Calculated properties

Ru<sub>3</sub>ErSi<sub>2</sub> (space group No. 74)
functional: r2SCAN meta-GGA
remark: 4f moments left out; the magnetic order is undecided
magnetic moment per atom: 0.1 μB/atom

TlGaSiSe4 (space group I222)
functional: r2SCAN+rVV10
magnetic moment per atom: 0.0 μB/atom

InGeAsO<sub>6</sub> (space group No. 149)
functional: r2SCAN+rVV10
magnetic moment per atom: 0.0 μB/atom

Tl2SrTe2 (space group P4/nmm)
functional: optB86b-vdW
magnetic moment per atom: 0.0 μB/atom

Sn<sub>2</sub>InCuPt<sub>2</sub>Hf<sub>3</sub> (space group No. 44)
functional: r2SCAN meta-GGA
magnetic moment per atom: 0.0 μB/atom

Ag11Hg6InGe6S24 (space group P1)
functional: r2SCANh
magnetic moment per atom: 0.0 μB/atom

Mg4NiRh6As6 (space group P42/mmc)
functional: r2SCAN meta-GGA
magnetic moment per atom: 0.0 μB/atom

Al<sub>2</sub>Ru<sub>2</sub>Sc (space group No. 139)
functional: r2SCAN meta-GGA
magnetic moment per atom: 0.0 μB/atom

Bi2TeS2 (space group R-3m)
functional: HSE06+D3
magnetic moment per atom: 0.0 μB/atom

FeMn<sub>4</sub>BaGe<sub>2</sub>Sb (space group No. 99)
functional: r2SCAN meta-GGA
magnetic moment per atom: 0.0 μB/atom

Tc<sub>3</sub>Zr<sub>4</sub>BaSb (space group No. 129)
functional: r2SCAN meta-GGA
magnetic moment per atom: 0.0 μB/atom

CoMg<sub>14</sub>CaO<sub>16</sub> (space group No. 47)
functional: r2SCAN+U
magnetic moment per atom: 0.0 μB/atom

inverse spinel Ga<sub>2</sub>NiO<sub>4</sub> (space group No. 91)
functional: HSE06 hybrid DFT
magnetic moment per atom: 0.0 μB/atom

Tl2MgTe2 (space group Ibam)
functional: r2SCAN+rVV10
magnetic moment per atom: 0.0 μB/atom

Pt<sub>8</sub>Ni<sub>8</sub>B (space group No. 139)
functional: r2SCAN meta-GGA
magnetic moment per atom: 0.5 μB/atom

Sn<sub>7</sub>AlGa<sub>15</sub>NiO<sub>40</sub> (space group No. 1)
functional: r2SCANh
magnetic moment per atom: 0.0 μB/atom